formula; symmetry; theory; result
Sr₂ScPuO₆ (strontium scandium plutonium oxide); No. 14; r2SCAN; m(Pu) 2.72 μ_B
Mo3CrGa2C2; P3m1; r2SCAN; m(Cr) 2.13 μ_B
MnV2Se4S2; R3m; r2SCAN+rVV10; m(Mn) 3.26 μ_B
Zr-Ti-Co compound Zr₂TiCo₃; No. 74; r2SCAN; m(Ti) -0.32 μ_B
SrGa₂PaI₈ (strontium gallium protactinium iodide); No. 10; r2SCAN+rVV10; m(Pa) 1.04 μ_B
YMgNi10; Pmmm; r2SCAN; m(Y) -0.08 μ_B
Fe-Ru-Rh compound Fe₃RuRh₁₂; No. 123; r2SCAN; m(Ru) -0.05 μ_B
Sr₂La₃CuFe₄O₁₅; No. 166; r2SCAN+U; m(Cu) -0.82 μ_B
Na₂CeThTe₄ (sodium cerium thorium telluride); No. 10; r2SCAN+rVV10; "m(Ce) 1.14 μ_B; m(Th) 0.08 μ_B"
W-Fe-Ru compound WFe₄Ru; No. 216; r2SCAN; "m(W) -0.61 μ_B; m(Fe) 2.55 μ_B; m(Ru) 0.84 μ_B"
K₂TlTiCl₆ (potassium thallium titanium chloride); No. 2; r2SCAN+U+rVV10; m(Ti) 0.83 μ_B
Mg-Hf-Co compound Mg₂HfCo₉; No. 166; r2SCAN; "m(Mg) -0.10 μ_B; m(Hf) -0.38 μ_B"
CsSrMn₂I₈ (cesium strontium manganese iodide); No. 147; r2SCAN+U+rVV10; m(Mn) 4.43 μ_B
Pd-Pt-Cu compound Pd₁₅PtCu₄; No. 123; r2SCAN; m(Pt) 0.34 μ_B
Zr5Ga2Ge; I4/mcm; r2SCAN; "m(Ga) -0.04 μ_B; m(Ge) -0.08 μ_B"
LiPu2Cl8; C2/m; r2SCAN+rVV10; m(Pu) 4.31 μ_B
LaYMgZn; P4mm; r2SCAN; m(La) 0.10 μ_B
RbUV₂O₈ (rubidium uranium vanadium oxide); No. 164; r2SCAN+U; m(U) 0.89 μ_B
Cr-Ni compound CrNi₅; No. 189; r2SCAN; m(Cr) 2.37 μ_B
CrWMoO6; P-31c; r2SCAN+U; "m(Cr) 2.45 μ_B; m(W) 0.11 μ_B; m(Mo) 1.79 μ_B"
K₄ZnPu₃O₁₂ (potassium zinc plutonium oxide); No. 229; r2SCAN; m(Pu) 2.01 μ_B
Li₂EuGe (lithium europium germanide); No. 59; r2SCAN; "m(Eu) 6.84 μ_B; m(Ge) -0.09 μ_B"
LaNiRu; Imma; r2SCAN; "m(Ni) 0.15 μ_B; m(Ru) 0.05 μ_B"
SrCu₃Rh₄O₁₂ (strontium copper rhodium oxide); No. 204; r2SCAN; "m(Cu) -0.03 μ_B; m(Rh) 0.14 μ_B; m(O) 0.03 μ_B"
NaNiRhCl₆ (sodium nickel rhodium chloride); No. 163; r2SCAN+U; "m(Ni) 1.68 μ_B; m(Cl) 0.04 μ_B"
Rb₃TaCl₇ (rubidium tantalum chloride); No. 127; r2SCAN+rVV10; m(Ta) 0.54 μ_B
ordered Zr₀.₇₅Ti₀.₂₅Zn₂; No. 160; r2SCAN; m(Ti) 1.37 μ_B
ordered YMg₀.₅Zn₀.₅; No. 123; r2SCAN; "m(Y) 0.10 μ_B; m(Mg) 0.04 μ_B"
Cs₂NiBr₅ (cesium nickel bromide); No. 107; r2SCAN+U+rVV10; m(Ni) 1.27 μ_B
Mn-Ni-Cu compound MnNiCu₂; No. 139; r2SCAN; "m(Mn) 3.72 μ_B; m(Ni) 0.50 μ_B; m(Cu) 0.08 μ_B"
LaScNpO₆ (lanthanum scandium neptunium oxide); No. 163; r2SCAN+U; "m(Np) 1.05 μ_B; m(O) -0.05 μ_B"
CrSbTe; No. 198; r2SCAN; "m(Cr) 3.16 μ_B; m(Sb) -0.18 μ_B; m(Te) -0.10 μ_B"